DFT results

[PBEsol on HSE06 geometries] bixbyite In2O3, missing In atom, charge +1, spin 1, on the In site with 6 O at a mean 2.19 Å, about C1 symmetry, nucleus: In with 6 O at 2.13 to 2.20 Å, 2.17 Å from the atom with the most spin (remark: a lower, rearranged state exists; the state is in doubt; the isotropic part lacks core polarization): Fermi contact hyperfine parameter a of ¹¹⁵In = -54.5 MHz, anisotropic ¹¹⁵In hyperfine interaction constant b (A∥ = a + 2b) = 0.51 MHz
[DD-PBE0 on HSE06 geometries] InGaZnO4 (P2/m), Sn on Ga's site next to interstitial O, Ga and Zn ordered in rows, charge 0, spin 1/2, about C1 symmetry, nucleus: In with 6 O at 2.14 to 2.22 Å, 4.04 Å from the atom with the most spin (remark: this charge is never the stable one; the isotropic part lacks core polarization): Fermi contact hyperfine parameter a of ¹¹⁵In = -19.5 MHz, anisotropic ¹¹⁵In hyperfine interaction constant b (A∥ = a + 2b) = 1.51 MHz
[DD-PBE0 on HSE06 geometries] diamond cubic Si (Fd-3m), In on Si's site next to a vacancy of Si, charge 0, spin 1/2, about C2h symmetry, nucleus: In with 6 Si at 2.85 to 2.87 Å, part of the defect, 2.85 Å from the atom with the most spin (remark: sensitive to the k-mesh; the isotropic part lacks core polarization): Fermi contact hyperfine parameter a of ¹¹⁵In = -261 MHz, anisotropic ¹¹⁵In hyperfine interaction constant b (A∥ = a + 2b) = -1.83 MHz
[r²SCAN on HSE06 geometries] zinc-blende InP (F-43m), O on P's site, charge 0, spin 1/2, about Td symmetry, nucleus: In with 1 O at 2.31 Å and 3 P at 2.58 to 2.59 Å, 2.31 Å from the atom with the most spin, mean of 4 alike (remark: the isotropic part lacks core polarization; in a test radical the isotropic part was over 25% off the all-electron value): Fermi contact hyperfine parameter a of ¹¹⁵In = 868 MHz, anisotropic ¹¹⁵In hyperfine interaction constant b (A∥ = a + 2b) = 24.3 MHz
[PBEsol on HSE06 geometries] α-Al2O3 (R-3c, rhombohedral), In substituting for Al, charge -1, spin 1/2, about C3 symmetry, nucleus: In with 6 O at 2.10 to 2.34 Å, part of the defect and with the most spin (remark: this charge is never the stable one; the isotropic part lacks core polarization): Fermi contact hyperfine parameter a of ¹¹⁵In = 9793 MHz, anisotropic ¹¹⁵In hyperfine interaction constant b (A∥ = a + 2b) = 19.3 MHz